Computed values

With r2SCAN+rVV10, we obtain for Al2Co5Te3 [P21/m, No. 11] a crystal density of 7.14 g/cm3, an E_hull (compound itself excluded from the hull) of 235 meV/atom, a cohesive energy per atom of 4.06 eV atom⁻¹ and a Fermi-level density of states of 0.43 per eV per atom.
With r²SCAN, we obtain for Nb3Hf5 [C2/m, No. 12] a crystal density of 11.73 g/cm3, an E_hull (compound itself excluded from the hull) of 44 meV/atom, a cohesive energy per atom of 6.34 eV atom⁻¹ and a Fermi-level density of states of 0.90 per eV per atom.
Calculations on Fe2MnO4 [P4122, No. 91] with r2SCAN+U yield a crystal density of 4.99 g/cm3 and an E_hull (compound itself excluded from the hull) of 22 meV/atom. When Fe2MnO4 (jacobsite, Fd-3m) is measured, the density is 5.1 g/cm³.
Calculations on FeCoSr4N4 [C2/m, No. 12] with r²SCAN yield a crystal density of 4.40 g/cm3, an E_hull (compound itself excluded from the hull) of 25 meV/atom, a cohesive energy per atom of 4.29 eV atom⁻¹ and a Fermi-level density of states of 0.17 per eV per atom.
With r²SCAN, we obtain for In2SiO3 [P-1, No. 2] a crystal density of 5.16 g/cm3, an E_hull (compound itself excluded from the hull) of 50 meV/atom, a cohesive energy per atom of 4.99 eV atom⁻¹ and a Fermi-level density of states of 0.10 per eV per atom.
Calculations on Sn5CoLi2 [C2, No. 5] with r²SCAN yield a crystal density of 5.85 g/cm3, a cohesive energy per atom of 3.05 eV atom⁻¹ and a Fermi-level density of states of 0.27 per eV per atom.
Calculations on Ga3Rh4Fe2Ti2Li [P-3m1, No. 164] with GGA-PBEsol yield a crystal density of 9.06 g/cm3, an E_hull (compound itself excluded from the hull) of 24 meV/atom and a Fermi-level density of states of 0.45 per eV per atom.
With r²SCAN, we obtain for Zr3SrCS5 [Amm2, No. 38] a crystal density of 4.35 g/cm3, an E_hull (compound itself excluded from the hull) of 73 meV/atom, a cohesive energy per atom of 5.88 eV atom⁻¹ and a Fermi-level density of states of 0.15 per eV per atom.
Calculations on CeCoInCl6 [Pc] with r2SCAN+U yield a crystal density of 3.41 g/cm3 and an E_hull (compound itself excluded from the hull) of 146 meV/atom.
With r²SCAN, we obtain for AlPtMn2 [Pmmn, No. 59] a crystal density of 9.59 g/cm3, an E_hull (compound itself excluded from the hull) of -15 meV/atom, a cohesive energy per atom of 4.58 eV atom⁻¹ and a Fermi-level density of states of 0.39 per eV per atom.
With r²SCAN, we obtain for RuMg [P21, No. 4] a crystal density of 6.52 g/cm3, an E_hull (compound itself excluded from the hull) of 49 meV/atom, a cohesive energy per atom of 4.07 eV atom⁻¹ and a Fermi-level density of states of 0.53 per eV per atom.
With r²SCAN, we obtain for SnCuMn [F-43m, No. 216] a crystal density of 7.21 g/cm3, a cohesive energy per atom of 3.55 eV atom⁻¹ and a Fermi-level density of states of 0.239 per eV per atom.
Calculations on RuZr2O6 [Pmn21, No. 31] with r²SCAN yield a crystal density of 5.82 g/cm3, an E_hull (compound itself excluded from the hull) of 63 meV/atom, a cohesive energy per atom of 6.69 eV atom⁻¹ and a Fermi-level density of states of 0.13 per eV per atom.
With r²SCAN, we obtain for MoIn3O6 [Ia-3, No. 206] a crystal density of 6.91 g/cm3, an E_hull (compound itself excluded from the hull) of 67 meV/atom and a cohesive energy per atom of 4.79 eV atom⁻¹.
Calculations on HfCrN [P4/nmm, No. 129] with r²SCAN yield a crystal density of 11.10 g/cm3, an E_hull (compound itself excluded from the hull) of 68 meV/atom, a cohesive energy per atom of 6.09 eV atom⁻¹ and a Fermi-level density of states of 0.44 per eV per atom.
With r2SCAN+U, we obtain for Co2AgO4 [Cm, No. 8] a crystal density of 5.86 g/cm3.
With r²SCAN, we obtain for weberite Ca2Sb2O7 a crystal density of 5.17 g/cm3, an E_hull (compound itself excluded from the hull) of -81 meV/atom and a cohesive energy per atom of 5.01 eV atom⁻¹.
With r²SCAN, we obtain for Ca2SiO4 [I-42d] a crystal density of 2.86 g/cm3, an E_hull (compound itself excluded from the hull) of 57 meV/atom and a cohesive energy per atom of 6.16 eV atom⁻¹. As measured, Ca2SiO4 (β, P21/c) has a density of 3.28 g/cm³ (293 K).
Calculations on La7B [P-31m, No. 162] with r²SCAN yield a crystal density of 5.97 g/cm3, a cohesive energy per atom of 4.29 eV atom⁻¹ and a Fermi-level density of states of 0.85 per eV per atom.
With r²SCAN, we obtain for Y3BaSi2 [P-1, No. 2] a crystal density of 4.04 g/cm3, an E_hull (compound itself excluded from the hull) of 47 meV/atom, a cohesive energy per atom of 4.58 eV atom⁻¹ and a Fermi-level density of states of 0.40 per eV per atom.
With r2SCAN+rVV10, we obtain for Sn2ZnCdSb4 [I-4, No. 82] a crystal density of 5.73 g/cm3, an E_hull (compound itself excluded from the hull) of 5 meV/atom, a cohesive energy per atom of 2.70 eV atom⁻¹ and a Fermi-level density of states of 0.00 per eV per atom.
With r2SCAN+U, we obtain for Al2MnCaO6 [P212121, No. 19] a crystal density of 4.16 g/cm3 and an E_hull (compound itself excluded from the hull) of 10 meV/atom.
Calculations on CaCuMgVSe4 [Cmc21] with r²SCAN yield a crystal density of 4.93 g/cm3, an E_hull (compound itself excluded from the hull) of 126 meV/atom and a cohesive energy per atom of 4.01 eV atom⁻¹.
Calculations on Y2Mn2O5 [Cm] with r2SCAN+U yield a crystal density of 4.78 g/cm3 and an E_hull (compound itself excluded from the hull) of 141 meV/atom.